First-principles data

| Crystal | Space group | Case | Theory | Remark | Result |
|---|---|---|---|---|---|
| Ru2Co3Ni | P3m1 | - | PET-OMat-S (machine-learned potential) | - | elastic constant C44 95.03 GPa; Poisson's ratio (Hill average) 0.279; longitudinal speed of sound in a polycrystal 6.009 km/s; transverse speed of sound in a polycrystal 3.326 km/s; elastic Debye temperature 481.2 K |
| TaCo2In | Fm-3m | - | LAK | doubtful: it includes the strain energy of another functional's geometry | formation energy -0.05 eV/atom |
| monoclinic ZnGePAs | Cc, #9 | - | HSE06 | - | volume 21.3 Å³/atom |
| tetragonal BaAu2BiSb | P4/nmm, #129 | (100) surface, 9.9 Å thick layer | r2SCAN | - | mean distance to the nearest neighbour 2.894 Å; distance between the film's outermost nuclei 7.928 Å; shortest distance between two atoms 2.671 Å |
| TaPd2 | - | thin film exposing the (001) face, approximately 12 Å thick, with Pt on the outermost Pd sites | r2SCAN | - | density of states within about 0.2 eV of the Fermi level 0.644 states/eV per atom |
| orthorhombic In3GaTe4 | Cmmm, #65 | Pb_Ga defect, 1 of 4 replaced | HSE06 | - | density of states within about 0.4 eV of the Fermi level 0.373 states/eV per atom |
| hexagonal SrAu2Ga | P6_3/mmc, #194 | (10-10) surface, 11.7 Å thick layer | r2SCAN | - | density of states within about 0.2 eV of the Fermi level 0.530 states/eV per atom |
| L10 VIr | P4/mmm | Sn substituting for Ir, 1 in 16 | PBEsol | - | substitution energy 0.77 eV |